## ZrCuZn2 (space group Cmcm)
r²SCAN results
elastic tensor component C44: 57.5 GPa
elastic tensor component C55: 109 GPa
elastic tensor component C66: 40.5 GPa